| crystal | space group | case | theory | result | measured |
|---|---|---|---|---|---|
| C3O3N3Cl3 | P1, No. 1 | - | r2SCAN+D4 | mass per unit volume 2.00 g/cm^3; ΔE vs. competing phases 312 meV per atom | - |
| TiNbC2 | P63/mmc | - | DFT (r2SCAN) | total magnetic moment per atom 0.00 μB per atom | - |
| Ra4BaS5 | P63/mmc, No. 194 | - | hybrid DFT (HSE06) | calculated direct band gap 3.22 eV | - |
| MoOsH | Pmma | - | DFT (r2SCAN) | mass per unit volume 15.25 g/cm^3; ΔE vs. competing phases 28 meV per atom; cohesive energy per atom 5.36 eV per atom; density of states at the Fermi level 0.461 per eV per atom | - |
| TiMn2As | Cmcm | - | DFT (r2SCAN) | calculated band gap 0.00 eV | - |
| TiTc2Al | Fm-3m | - | DFT (r2SCAN) | cell volume per atom 14.3 Å3/atom | - |
| PSF3 | Pnma, No. 62 | - | r2SCAN+D3 | calculated direct band gap 5.25 eV | - |
| Ta8CoTe | P4/nmm | - | r2SCAN+rVV10 | cell volume per atom 18.2 Å3/atom | - |
| Ca4MnSe5 | R-3m, No. 166 | - | r2SCAN+rVV10 | max. atomic moment 4.49 μ_B; saturation magnetic polarisation J_s 0.00 T; energy of the lowest non-ferromagnetic order relative to the ferromagnetic state -30 meV per magnetic atom | - |
| CaSO4 | I41/amd, No. 141 | - | DFT (r2SCAN) | total magnetic moment per atom 0.00 μB per atom | - |
| Al2VO4(PO4) | P21212, No. 18 | - | r2SCAN+U | total magnetic moment per atom 0.00 μB per atom | - |
| Na3FeO4 | P2/c, No. 13 | - | hybrid DFT (HSE06) | electronic band gap at the HSE06 level 2.45 eV | - |
| W8Os2C7 | R-3m, No. 166 | - | DFT (PBEsol) | cell volume per atom 11.0 Å3/atom | - |
| Sm2CrN3 | Immm, No. 71 | without spin polarization | DFT (PBE) | cell volume per atom 13.6 Å3/atom | - |
| Cs12S5F2 | C2/m, No. 12 | - | DFT (PBE) | cell volume per atom 45.6 Å3/atom | - |
| MgZn(CN2)2 | R-3m | - | hybrid DFT (HSE06) | calculated band gap 4.17 eV | - |
| TaV2B2 | P4/mbm, No. 127 | - | DFT (r2SCAN) | cell volume per atom 10.7 Å3/atom | - |
| V4C2N | P4122, No. 91 | without spin polarization | DFT (r2SCAN) | cell volume per atom 9.8 Å3/atom | - |
| chalcopyrite AgGaSe2 | I-42d | - | hybrid DFT (HSE06) | electronic band gap at the HSE06 level 1.44 eV | band gap = 1.83 eV (chalcopyrite, 300 K) |
| CsBaCl3 | Pm-3m, No. 221 | - | r2SCAN0 | total magnetic moment per atom 0.00 μB per atom | - |
| K3CeF7 | Pmn21 | - | r2SCAN+U | formation energy from the elements -3.53 eV per atom | - |
| HfCo2Be3 | P6/mmm | - | DFT (PBE) | calculated band gap 0.00 eV | - |
| Cs2LaBiSe4 | R-3m, No. 166 | - | HSE06+D3 | cell volume per atom 33.2 Å3/atom | - |
| elpasolite K2NaCuF6 | - | - | DFT (PBE) | formation energy from the elements -2.31 eV per atom | - |